Compound  Space group  Case  Theory  Remark  Result
zirconium substituted on the hafnium site at the 180° domain wall on (110) in ferroelectric Pca2_1 Hf0.5Zr0.5O2  -  with the tetragonal pattern reversed and the polar layers in register, cations ordered in planes that alternate along c, charge 0, defect at (0, 0, 0) of the non-polar parent's cell, one defect per 74 Å² of wall, wall moving with oxygen crossing the cation plane  r2SCAN on r2SCAN+rVV10 geometries  not checked against measurements; depends on the cell's width  barrier to the wall stepping through the defect in the more favourable direction 0.227 eV; energy barrier for the domain wall to step through the defect in the harder direction 0.228 eV; maximum cumulative energy rise as the domain wall passes the defect, easier direction 0.263 eV; highest overall energy barrier for domain-wall motion past the defect in the harder direction 0.263 eV; domain-wall motion barrier without the defect, for the same wall area 0.262 eV
dried amorphous SiO2 surface exposing strained Si sites (free OH density 1.4 nm⁻²)  -  Ge2H6 adsorbed, in-plane cell area 1.45 nm²  transition-state theory on HSE06-D3(BJ)//r2SCAN+rVV10  not checked against measurements; one patch of a glass that a learned potential made; the slab has a lower form  Arrhenius desorption activation energy of the intact molecule at 250 °C 0.57 eV; lg(k_des/s⁻¹), molecular desorption, T = 150 °C 9.1; lg(k_des/s⁻¹), molecular desorption, T = 250 °C 10.4; lg(k_des/s⁻¹), molecular desorption, T = 350 °C 11.3; lg(k_des/s⁻¹), molecular desorption, T = 450 °C 11.9
amorphous multicomponent oxide with In, Ga and Zn cations in a mole ratio of 1:1:2  -  O atom (bonded to 1 In, 1 Ga and 1 Zn; 3.02 Å from the defect) at interstitial H (charge -1; as H on metal; nearest metals Zn at 1.7 Å, In at 1.9 Å, Ga at 2.9 Å, Zn at 3.4 Å and Zn at 3.5 Å)  LAK on r2SCAN geometries  such values missed their lab check; a learned potential made the glass; usually not the lowest form at this charge; the sign means little, as η is near 1  C_Q(¹⁷O) 3.13 MHz
gas-phase dissociative electron attachment e⁻ + RhCp(CO)(SMe2) → RhCp(CO)⁻ + Me2S  -  -  r2SCAN-D4//ωB97X-D3(BJ)  not checked against measurements  thermochemical reaction threshold ΔE(0 K) 0.26 eV
gas-phase reaction SiCl2(NMe2)2 → SiCl(NMe2)2 + Cl  -  -  a collision-limit estimate on r2SCAN-D4//PBE0-D3(BJ)  not checked against measurements  upper-limit estimate of log10(k∞ / s⁻¹) at T = 200 °C -33.6; upper-limit estimate of log10(k∞ / s⁻¹) at T = 300 °C -24.6; upper-limit estimate of log10(k∞ / s⁻¹) at T = 400 °C -18.4
threefold-coordinated Si atom (C_3≡Si•) near the interface of SiO2 on polar 4H-SiC faces  -  0.8 Å into the 4H-SiC from interface 1, the Si face, (0001), of 4H-SiC against SiO2, total charge +1, reaction: Si-H + H in a bond of the channel → bare Si + H2  r²SCAN  one path at one site in one model; the H2 is bound to the site; only H's modes are counted; the same calculation in HSE06 missed its lab check  ZPE correction to Ea,fwd with ordinary hydrogen (protium) -0.109 eV; ΔE_ZPE‡ (forward, D) -0.077 eV; zero-point energy correction to the reverse barrier for hydrogen -0.036 eV; zero-point energy correction to the reverse barrier for deuterium -0.026 eV; zero-point energy correction to the reaction energy, with hydrogen -0.073 eV; ZPE(final state) − ZPE(initial state), D isotope -0.051 eV
the reaction TiCl4* → TiCl3* + Cl* on Si/Ti-terminated C54-TiSi2(131) (axes a < b < c)  -  -  harmonic transition-state theory on RPBE//rev-vdW-DF2  the saddle has no imaginary mode on a rigid slab; it probably has a faster way to split  log10 of the rate constant of the forward reaction in s⁻¹ at 200 °C 13.0; log10 of the rate constant of the forward reaction in s⁻¹ at 300 °C 13.1; log10 of the rate constant of the forward reaction in s⁻¹ at 400 °C 13.1; log10 of the backward rate constant in site⁻¹ s⁻¹ at 300 °C and unit coverages -0.6; common logarithm of the reaction probability per molecule striking the surface from the gas at 300 °C 0.0
TiC (titanium monocarbide)  Fm-3m, #225  random distribution of H on the C sublattice, concentration 12% on the carbon sublattice, 5.8 per 100 sites overall  PBEsol  -  smallest nearest-neighbour separation between hydrogen atoms 2.90 angstrom; minimum interatomic distance r_min for H-C pairs 2.90 angstrom; minimum interatomic distance r_min for H-Ti pairs 2.05 angstrom; smallest nearest-neighbour separation between carbon atoms 2.98 angstrom; minimum interatomic distance r_min for C-Ti pairs 2.02 angstrom; smallest nearest-neighbour separation between titanium atoms 2.86 angstrom
PtAl  P2_13, #198  suspended (111)-oriented film, 1.69 nm in thickness,, 24-atomic-layer slab, asymmetrically terminated, top ending in Pt and truncated 0.87 Å above the next Al layer  RPBE on rescaled r2SCAN geometries  this method missed its lab check on elements' work functions  average work function of the top and bottom surfaces 4.56 eV
I-exchanged Ge(111):H (one H per top Ge atom) with 0.8 H per nm² converted to I  -  removal of one surface atom as GeI(g), 1.25 nm² slab cell  r2SCAN+rVV10  not checked against measurements; an upper bound  ΔE_removal at the most favorable site found, with any ligands drawn from the surface 5.12 eV
two-step thermal ALD of Rh on Rh(111), with a [RhCl(CO)2]2 dose followed by an O2 dose  -  doses: 10 Pa for 2 s then 100 Pa for 10 s, with 5 s purges  a mean-field microkinetic model on r2SCAN+rVV10//rev-vdW-DF2 (worse than guessing on published processes)  this model missed its lab check; the model has no sink for the precursor's carbon, so any that stays limits growth; the slab's lower magnetic state isn't used; no growth of Rh; that may be false, as this functional puts deposition too far uphill  net Rh GPC at 200 °C 0.00 atoms/nm²
amorphous InGaZnO4 with a low mass density of 5.24 g cm⁻³  -  Zn atom (bonded to 3 O and 1 H; to 4 O without the defect; 1.82 Å from the defect) at an O vacancy holding one H (charge -1; as H on metal; the missing O was bonded to 2 In, 1 Ga and 1 Zn; nearest metals Zn at 1.8 Å, Ga at 1.9 Å, In at 2.0 Å, In at 2.6 Å and In at 3.8 Å)  LAK on r2SCAN geometries  such values missed their lab check; a learned potential made the glass; it may ionize in a larger cell; metals trap two of the electrons, and in HSE06 such forms are almost never as stable as charge +1  C_Q (e²qQ/h) of ⁶⁷Zn 28.9 MHz
Sc-doped tetragonal (P42/nmc) ZrO2 with Sc on 6.25% of cation sites and compensating vacancies on 1.56% of O sites  -  epitaxially strained to the (111) plane of the polar phase at -1% biaxial strain, in its own lowest-energy orientation, single Zr30Sc2O63 SQS  r2SCAN+rVV10  this method missed its lab check  film energy relative to the polar orthorhombic phase (Pca2_1) film 3.8 meV per formula unit
amorphous In-Zn mixed oxide with a molar In-to-Zn ratio of 1:5  -  Zn atom (bonded to 4 O; 3.39 Å from the defect) at interstitial H (charge +1; as a hydroxyl; nearest metals Zn at 2.5 Å, Zn at 2.5 Å, Zn at 2.6 Å, Zn at 2.7 Å and Zn at 2.8 Å)  r²SCAN  not checked against measurements; a learned potential made the glass; includes a lasting rearrangement of the glass; without the cell's charged background, about 0.2 eV higher per unit of positive charge; with the core hole its sign may differ  initial-state ΔBE(Zn 1s) vs. the Zn mean in the defect-free film 0.12 eV; initial-state contribution to the Zn 1s binding energy shift, referenced to the same atom with no defect present 0.05 eV
CsCl-type RhAl(110) / about 10 Å of melt-quenched TiN / CsCl-type RhAl(110) junction  -  most stable of 3 small samples, stacking sequence given bottom to top, close-packed rows aligned  r2SCAN + Landauer transport  this method missed its lab check on sharp joins of pure metals; a learned potential made the glass  specific resistance 10.8 fΩ m²; ⟨R⟩, average electron reflection probability 81.8 %; areal Landauer conductance 0.07575 ×10¹⁵ S/m²
an isolated pair of neutral Nb and Hg atoms  -  lowest electronic state found, relative to the separate atoms  scalar-relativistic PBE0  not checked against measurements  energy relative to the separated atoms at R = 2.4 Å 0.357 eV; energy relative to the separated atoms at R = 2.6 Å -0.157 eV; energy relative to the separated atoms at R = 2.8 Å -0.329 eV
InAs (indium(III) arsenide)  F-43m, #216  γ-line for a rigid shift of 1/2[1-10] on the (110) plane  PBEsol on r2SCAN geometries  not checked against measurements  γ_usf, relaxed parallel as well as perpendicular to the slip plane 935 mJ/m²
the gas-phase reaction Si(NH2)4 → Si(NH2)3 + NH2  -  -  ωB97M(2)//PBE0-D3(BJ)  not checked against measurements  bond-breaking enthalpy at 298 K 482.9 kJ/mol
reaction [Pt(NH3)2(H2O)2]²⁺ ⇌ [Pt(NH3)2(OH)(H2O)]⁺ + H⁺ in aqueous solution  -  -  ωB97M-V/SMD//B3LYP-D4 with no outer waters and a literature proton hydration energy  this method missed its lab check; the method's mean absolute error on like measurements is 4.1 log units  dissociation constant (pKa, 25 °C) 1.4; standard Gibbs free energy of reaction at 25 °C 8.2 kJ/mol
fourth transition state in the aqueous cleavage of the Si-O bond of Si(OSi(OH)3)2F-OSi(OH)3 (a cluster model of SiO2) by water (helped by H3PO4)  -  3 further explicit waters, etchant at 1 mol/L, associative path; at this point: Si-O breaks  B3LYP-D4/C-PCM  -  Si–O(leaving group) distance 2.243 angstrom; absolute value of the imaginary frequency 103 cm^-1
Si3H8 adsorbed on Ru/Si-terminated CsCl-type RuSi(110) precovered with 1.2 dmbd per nm²  -  1.7 nm² cell, dmbd: 2,3-dimethylbutadiene  rev-vdW-DF2  an adsorbate has partly split; it may split as it lands  q_ads (Bader) 0.43 e; adsorbate-induced work function change 0.03 eV; upper end of the adsorbate's harmonic vibrational spectrum 2101 cm^-1
F-loss channel forming GeCl⁻ in DEA to gaseous GeFCl  -  -  B2GP-PLYP-D3(BJ)//ωB97X-D3(BJ)  not checked against measurements  thermochemical reaction threshold ΔE(0 K) 4.18 eV
monoclinic (P21/c) ZrO2 with Si on 3.12% of the cation sites  -  stress-free, one quasi-random Zr31SiO64 cell  PBEsol  not checked against measurements  shortest pseudocubic lattice parameter 5.119 angstrom; intermediate-length cell edge in the pseudocubic setting 5.178 angstrom; longest pseudocubic axis 5.318 angstrom
Ti(cyclo[CCHCHCHCH])(N(CH3)2)3 adsorbed on Al-terminated Al3Ti(110)  -  -  RPBE//rev-vdW-DF2  the same calculation in rev-vdW-DF2 missed its lab check  ΔEf [Ti(s), CH4(g), NH3(g), H2(g) reference] 12.88 eV
O vacancy holding two H in amorphous In-Ga-Zn oxide (In:Ga:Zn = 4:2:3)  -  -  r²SCAN  a learned potential made the glass; not checked against measurements; in r2SCAN it would probably ionise first at some sites  σ(Ea,min) over sites for a single metal-to-metal H hop, q = 0 0.37 eV
SiO2 on the (001) surface of relaxed Si0.75Ge0.25  -  model's 29 Si atoms bonded to four O in the amorphous SiO2 in a stack  PBEsol on HSE06 geometries  atoms' shifts narrowly missed their lab check; one small model of the interface; the alloy is an ordered stand-in; the frozen core made Si's shifts 12% too large in test molecules; includes this model's interface dipole  average initial-state Si 2p core-level shift relative to the mean binding energy inside the Si0.75Ge0.25 1.42 eV; minimum initial-state Si 2p core-level shift relative to the mean line inside the Si0.75Ge0.25 1.14 eV; highest initial-state Si 2p binding-energy shift ΔEB, measured from the mean peak position inside the Si0.75Ge0.25 1.86 eV
2×1-reconstructed Si(100) slab with both atoms of every dimer singly H-terminated  -  C atom (in C5H6F3O2; bonded to 2 C and O) of reacted trifluoroacetylacetone (enol) (turned into C5H6F3O2 (with H from the slab, on Si)), surface coverage 0.85 nm⁻²  HSE06 ΔSCF on r2SCAN+rVV10 geometries  not checked against measurements; other products may be lower  core-level C 1s binding-energy shift (relative to C bonded to O and 2 C in gaseous Htfac, 1.31, 1.38 and 1.48 Å from its heavy neighbours) -2.56 eV
clean W(110) surface  -  reaction HfCp(NMe2)3 → C11H22HfN3* + H* (by C-H scission; HfCp(NMe2)3 = (cyclopentadienyl)tris(dimethylamido)hafnium) at a full inhibitor layer of butylamine (bound by BuNH2 → C4H10N* + ½ H2; 6.1 per nm²), 10 Pa gas pressure, 1.48 nm² cell  transition-state theory on rev-vdW-DF2//r2SCAN+rVV10  not checked against measurements; from a constrained structure, not a true saddle; the inhibitors move aside, over an unknown barrier; with estimated vibrations  Arrhenius activation energy referenced to the adsorbed state at 250 °C 8.11 eV; log10 of the forward rate constant from the adsorbed state (s⁻¹) at 250 °C -69.9; log10 of the fraction of impinging molecules that react at 250 °C -85.0
WOCl4 adsorbed on Ru(0001)-(2×2)-O with 0.25 ML O in hcp hollows  -  molecular adsorption, coverage 0.99 nm⁻²  r2SCAN+rVV10  at best metastable, as a reacted form is lower in r2SCAN+rVV10  deformation energy of the substrate 0.33 eV; deformation energy of the adsorbate 2.77 eV; ΔE_int of the deformed adsorbate and slab -6.17 eV; nonlocal vdW term of the adsorption energy -0.87 eV; adsorption-induced change in zero-point energy 0.01 eV; highest normal-mode wavenumber of the adsorbate in the harmonic approximation 831 cm^-1
β-Si3N4(0001) covered with NH2 (6.0 nm⁻²) and NH (6.0 nm⁻²)  -  band of the N-H stretch of NH bonded to two Si (one mode per cell) at the reacting site after the step N-HfCl3* + NH3 → N-HfCl2(NH2)* + HCl (earlier: HfCl4 binds at N-H and loses Cl as HCl), 1.5 nm² per periodic cell  PBEsol  such values missed their lab check in r2SCAN+rVV10; the product may have lower forms  harmonic normal-mode frequency 3343 cm^-1
a-TiO2 (4.1 OH/nm²)  -  reaction O-H* + Ru(EtCp)2 → O-Ru(EtCp)* + EtCpH (Ru(EtCp)2 = bis(ethylcyclopentadienyl)ruthenium) at a full inhibitor layer of trimethoxy(propyl)silane (bound by Si(nPr)(OMe)3 + H* → SiC5H13O2* + CH4O; 2.0 per nm²), less one molecule per cell,, 10 Pa gas pressure, 1.46 nm² cell  transition-state theory on HSE06-D3(BJ)//r2SCAN+rVV10  not checked against measurements; one patch of a glass that a learned potential made; with estimated vibrations  Arrhenius activation energy referenced to the adsorbed state at 250 °C 1.91 eV; log10 of the forward rate constant from the adsorbed state (s⁻¹) at 250 °C -5.3; log10 of the reverse rate constant in s⁻¹ at 250 °C 5.8; Arrhenius activation energy for desorption of the gaseous product at 250 °C 1.59 eV; log10[k_des(product) (s⁻¹)] at 250 °C 3.0; log10 of the forward rate per site in s⁻¹ at 250 °C, ignoring the reverse reaction -10.0
Al adatom on monolayer 1H-MoS2 (free-standing, one S vacancy in the upper face) under 2% biaxial tension  -  relaxed adsorption geometry, approach from above  r2SCAN+rVV10  this method missed its lab check  vertical displacement from the sheet midplane, upward positive 1.99 angstrom